Computed values

## clean (10-10) surface of AlN, N atom (bonded to 2 C, and to Al of the surface) of intact adsorbed pyridine, coverage 1.08 per nm²
HSE06 ΔSCF on r²SCAN+rVV10 geometries results
remark: its lab check passed, but had no case like this; less sure, as electrons probably drifted into a level that the hole pulls down
N 1s core ionization energy (relative to the vacuum level of the surface with no adsorbate, calibrated using one experimental peak): 405.49 eV
N 1s binding energy shift relative to the substrate peak: 4.37 eV

## β-Si3N4(0001) with 6.0 NH2 and 6.0 NH per nm², N atom (in C6H18HfN3; bonded to 2 H and Hf; accepting an H bond from N) of the adsorbed product of the step N-Hf(NEtMe)3* + NH3 → N-Hf(NH2)(NEtMe)2* + HNEtMe (earlier: Hf(NEtMe)4 binds at N-H and loses NEtMe as HNEtMe), coverage 0.67 per nm²
PBEsol ΔSCF on r²SCAN+rVV10 geometries results
remark: its lab check passed, but had no case like this; the product may have lower forms
N 1s core ionization energy (relative to the vacuum level of the surface with no adsorbate, calibrated using one experimental peak): 401.30 eV
N 1s binding energy shift relative to the substrate peak: 0.75 eV

## α-cristobalite SiO2(101) with 4.9 single silanols per nm², N atom (in C8H18MoN2; bonded to C and Mo; accepting an H bond from O; one of 2 alike) of the adsorbed product of the step O-Mo(NtBu)2(NMe2)* + H → O-Mo(NtBu)2* + HNMe2 (earlier: Mo(NtBu)2(NMe2)2 binds at O-H and loses NMe2 as HNMe2), coverage 0.61 per nm²
PBEsol ΔSCF on r²SCAN+rVV10 geometries results
remark: its lab check passed, but had no case like this; the product may have lower forms
N 1s core ionization energy (relative to the vacuum level of the surface with no adsorbate, calibrated using one experimental peak): 403.05 eV